DFT results

PBEsol + Landauer transport predicts that the Σ19 (116)[1-10] symmetric tilt grain boundary in fcc Cu (remark: the same calculation in r2SCAN missed its lab check; may include another fault beside the boundary; a lower structure may exist; may depend on the cell's size) has a specific resistance of 0.135 fΩ m², a mean electron reflectance of 13.3 % and a Landauer G/A of 0.9802 ×10¹⁵ S/m².

r2SCAN with semicore states gives an In atom (bonded to 5 O at 2.05 to 2.28 Å) in amorphous In-Ga-Zn oxide (In:Ga:Zn = 1:1:2) (defect-free, quenched sample 5) (remark: such values missed their lab check, which had only other elements; a learned potential made the glass) a C_Q(¹¹⁵In) of 338 MHz.

rev-vdW-DF2 predicts that a 4-layer stack of H-MoTe2 in AbA BcB CbC BaB stacking (registry given bottom first, anions in caps) (remark: not checked against measurements) has a calculated VBM–CBM gap of 0.82 eV.

transition-state theory on optB88-vdW//r2SCAN+rVV10 predicts that the reaction [C2H5O]* + Hf(NMe2)4 → NMe2* + [C2H5O]Hf(NMe2)3 (Hf(NMe2)4 = tetrakis(dimethylamido)hafnium) at a full inhibitor layer of ethanol (bound by EtOH → C2H5O* + ½ H2; 5.7 per nm²), less one molecule per cell, on bare ruthenium(0001) (1.57 nm² surface unit cell, gas-phase pressure of 10 Pa) (remark: not checked against measurements; from a constrained structure, not a true saddle; the separated products may be too high; the top may be a constrained point on the way into the layer; with estimated vibrations) has a base-10 logarithm of the per-site net rate in s⁻¹ at 150 °C, assuming no competing reactions of -12.1, a base-10 logarithm of the per-site net rate in s⁻¹ at 250 °C, assuming no competing reactions of -11.1 and a base-10 logarithm of the per-site net rate in s⁻¹ at 350 °C, assuming no competing reactions of -10.3.

rev-vdW-DF2 gives SiF3N(CH3)2 adsorbed on Si-terminated C49-TiSi2(021) (axes a < c < b) (remark: this method missed its lab check) a surface binding energy of the adsorbate, Eb (negative if bound) of -0.53 eV and an E_f vs. CH4(g), NH3(g), SiH4(g), HF(g) and H2(g) of -3.10 eV.

ωB97M-V//ωB97X-D3(BJ) gives neutral loss of OH on electron ionization of gaseous CoF2(OH) (products: CoF2⁺ + OH + 2 e⁻) (remark: not checked against measurements) a 0 K thermochemical threshold energy of 13.26 eV.

r2SCAN + a Boltzmann size-effect model gives NiCuSb2 (P-3m1, no. 164) (monocrystalline with (11-20) top facet, current flow along [0001], zero surface specularity) (remark: not checked against measurements; its bulk resistivity comes from a calculation that missed its lab check) a 295 K resistivity of a square nanowire, 5 nm × 5 nm cross-section of 48.4 uOhm cm, a 295 K resistivity of a square nanowire, 10 nm × 10 nm cross-section of 31.4 uOhm cm and a 295 K resistivity of a square nanowire, 20 nm × 20 nm cross-section of 22.4 uOhm cm.

RPBE//r2SCAN+rVV10 predicts that the reaction SiH2CH3* → SiH2* + CH3* (decomposition of an adsorbed fragment; the group's CH3 moves to a surface Si atom that is bonded to its site, and its Si atom bonds to a surface Si atom that is bonded to its site) at neighbouring atoms of two dimers in one row (Si-SiH2CH3 and Si-H) on otherwise clean Si(001)-(2×1) surface (A = 2.36 nm² per surface cell) (remark: r2SCAN+rVV10 missed its lab check on barriers; a bare dimer is flat rather than buckled in some state) has an Ea of 1.17 eV and a reverse barrier height Eb,rev of 1.05 eV.

PBEsol+SOC + Landauer transport predicts that the bcc W(110) / C11b MoSi2(110) junction (bottom-up sequence, lattice matching 10:4 (surface cells), largest strain 0.6%, in-plane rotation of close-packed rows 4° per successive crystal) (remark: the same calculation in r2SCAN missed its lab check on sharp joins of pure metals; an idealized interface; sensitive to the cell, as the crystal has few channels) has a specific resistance of 12.1 fΩ m², an average electron reflection coefficient, incident from the bottom W of 92.2 %, a mean electron reflection probability for incidence from the upper MoSi2 of 50.6 % and a Landauer G/A of 0.05906 ×10¹⁵ S/m².

r2SCAN-D4//ωB97X-D3(BJ) gives the gas-phase dissociation BMe → B + CH3 (remark: not checked against measurements) a dissociation energy at 0 K of 3.73 eV.

ωB97X-D3(BJ) gives gaseous tBuSH⁺ (doublet, cation of: tert-butanethiol) a zero-point vibrational energy (ZPVE) of 3.550 eV.

r2SCAN predicts that the Σ7 (21-30)[0001] symmetric tilt grain boundary in AlB2-type TiB2 (remark: not checked against measurements) has a work of separation of 5.80 J/m2.

r2SCAN gives a Zn atom (bonded to 5 O at 1.98 to 2.11 Å) in amorphous oxide with a metal composition of In:Ga:Zn = 3:1:1 (pristine structure from quench run 2) (remark: such values missed their lab check; a learned potential made the glass) a ⁶⁷Zn quadrupole coupling constant (C_Q) of 16.7 MHz and an EFG asymmetry parameter η of 0.40.

a collision-limit estimate on r2SCAN-D4//PBE0-D3(BJ) predicts that the gas-phase reaction MgI2 → MgI + I (remark: not checked against measurements) has a log10 of an upper bound on the high-pressure rate constant in s⁻¹ at 200 °C of -18.7, a log10 of an upper bound on the high-pressure rate constant in s⁻¹ at 300 °C of -12.6 and a log10 of an upper bound on the high-pressure rate constant in s⁻¹ at 400 °C of -8.3.

r2SCAN-D4/SMD//B3LYP-D4 predicts that HF2⁻-induced Si–C bond scission in SiF3–CH3 (low-k OSG cluster model) in aqueous solution (1 M etchant, 3 more waters treated explicitly, associative channel) (remark: this method missed its lab check) has a complexation free energy at 25 °C (reactant complex minus separated reactants) of 24.8 kJ mol⁻¹, a Gibbs free energy of the first transition state (Si-F bond formation) relative to the separated reactants at 25 °C of 31.0 kJ mol⁻¹, a relative Gibbs energy of intermediate 1 (adduct, 25 °C, separated reactants = 0) of 4.9 kJ mol⁻¹, a Gibbs energy change from the separated reactants to transition state 2 (formation of the Si–F bond accompanied by hydrogen transfer) at 25 °C of 26.5 kJ mol⁻¹, a Gibbs energy ΔG of the 2nd intermediate (addition complex) relative to the infinitely separated reactants at 25 °C of 25.2 kJ mol⁻¹ and a Gibbs energy of the third transition state relative to the separated reactants (Si-C breaks and 2 H transfers, 25 °C) of 92.6 kJ/mol.

HSE06 gives C on O's site next to Si on Hf's site in HfZrO4 (Pc) (an ordered alloy, in its lowest form at each charge) (remark: not checked against measurements) a relaxation volume of the defect with charge +1, electron chemical potential at the VBM of 4.1 Å3 and a relaxation volume ΔV_rel of the +1 charge state, Fermi energy at the conduction band edge of 5.8 Å3.

HSE06 on r2SCAN geometries gives an In atom (bonded to 5 O; to 6 O without the defect; 2.32 Å from the defect) at an O vacancy holding two H (charge +2; as one H on metal and a hydroxyl; the missing O was bonded to 3 In; nearest metals In at 1.9 Å, In at 2.1 Å, In at 2.3 Å, In at 3.1 Å and Ga at 3.3 Å) in amorphous oxide with a metal composition of In:Ga:Zn = 2:1:1 (remark: such values missed their lab check, which had only other elements; a learned potential made the glass) a C_Q(¹¹⁵In) of 223 MHz.

HSE06 gives the (Li_Zn + H_i) complex in InGaZnO4 (P2/m, no. 10) (cation-ordered cell, M = 1 μB at charge +1, M = 0 μB at charge 0) (remark: such values missed their lab check) a ħω_eff, charge state q = +1, along the +1/0 configuration coordinate of 27 meV, a lattice relaxation energy in charge state 0, starting from the relaxed structure of charge state +1 of 1.14 eV, a Huang–Rhys S of the final charge state 0 after a vertical transition at the geometry of charge state +1 of 30, a ħω_eff, charge state q = 0, along the +1/0 configuration coordinate of 34 meV and a photoluminescence linewidth at 0 K for recombination of a conduction-band electron with the defect in charge state +1 of 0.53 eV.

PBE0-D3(BJ)//ωB97X-D3(BJ) predicts that I⁻ production by DEA to gas-phase BI2 with BI as the neutral fragment (remark: not checked against measurements) has a 0 K thermochemical threshold energy of -0.50 eV.

r2SCAN+rVV10 gives a freestanding (111)-oriented ZrO2 thin film 2 cation layers thick, cut from the ferroelectric orthorhombic Pca2_1 phase (polar axis ∥ c, adsorbate-free) (remark: not checked against measurements; the k-mesh can miss a band edge) a depth of the bulk conduction band minimum below the vacuum level of the positive polar face of 2.69 eV and an electron affinity from the bulk CBM at the negative polar surface of 3.04 eV.

RPBE//r2SCAN+rVV10 gives the reaction HCl(g) → Cl(surface) + 1/2 H2(g) on bare Pt(110) following chlorine adsorption, 4.6 × 10¹⁴ cm⁻² Cl added (surface area of 0.87 nm² per cell) (remark: r2SCAN+rVV10 missed its lab check; its electronic state is in doubt; r2SCAN+rVV10's magnetism here may be an artefact) an integral reaction energy at this coverage, averaged from zero coverage of -0.66 eV.

r2SCAN+rVV10 gives the reaction O-H* + Si(OMe)4 → O-Si(OMe)3* + MeOH (first ligand exchange) on amorphous SiO2 with 4.1 OH per nm² (1.45 nm² cell) (remark: not checked against measurements; one patch of a glass that a learned potential made) an energy of adsorption before reaction, with negative values for bound states of -1.27 eV, a reaction energy ΔE, separated reactants → separated products of -0.54 eV, a best-site reaction energy including product desorption, from separated reactants to separated products (best of the sites found) of -0.91 eV, a reaction energy excluding product desorption (separated reactants to adsorbed products) of -0.90 eV and an energy cost of desorbing the gaseous product from the surface of 0.37 eV.

transition-state theory on HSE06-D3(BJ)//r2SCAN+rVV10 predicts that (cyclopentadienyl)tris(dimethylamido)hafnium adsorbed on a full inhibitor layer of methanethiol (bound by MeSH + OH* → CH3S* + H2O; 3.3 per nm²) on non-crystalline HfO2 with 6.7 surface OH groups per square nanometer (1.19 nm² surface unit cell, gas-phase pressure of 10 Pa) (remark: not checked against measurements; one patch of a glass that a learned potential made; with estimated vibrations) has a log₁₀ of the equilibrium fractional surface coverage of the undissociated molecule at 250 °C, reactions excluded of -4.4.

r2SCAN+rVV10 gives a free-standing rock-salt (Fm-3m) MgO(110) slab with 5 cation layers (unpassivated) (remark: not checked against measurements) a σ_surf along the 2.96 Å cell vector (tension-positive convention) of -4.59 N/m, a surface stress perpendicular to the 2.96 Å cell edge (tensile positive) of 7.09 N/m and an absolute off-diagonal component of the surface stress tensor, with one axis along the 2.96 Å cell edge of 0.00 N/m.